Simulation summary

crystal  symmetry  system  theory  result
ZrSnSe4  -  sheet  GGA-PBEsol  cell length a 3.700 angstrom; b-axis length 6.686 angstrom; mean distance to the closest neighbouring atom 2.683 angstrom; thickness between the outermost atoms 3.200 angstrom; shortest Se–neighbor distance in the first coordination shell 2.672 angstrom; longest Se bond length in the first coordination shell 2.776 angstrom
hexagonal Pd₄GeSi  P-6m2  external pressure of 6 GPa  GGA-PBE  cell length a 4.225 angstrom; c 5.579 angstrom; mass density 10.13 g/cm3; mean distance to the closest neighbouring atom 2.544 angstrom; shortest Si–neighbor distance in the first coordination shell 2.440 angstrom; longest Si bond length in the first coordination shell 2.440 angstrom